DFT results

hexagonal Ni2ZrYP2 [#194] by r2SCAN => calculated bandgap energy 0.0 eV
tetragonal ordered ScIn0.2Al0.8 [#123] by r2SCAN => calculated bandgap energy 0.0 eV
triclinic Mn2YS4 [#2] by HSE06 => calculated bandgap energy 1.1 eV
C28H26CuN4O6 [P-1] by HSE06 => calculated bandgap energy 4.1 eV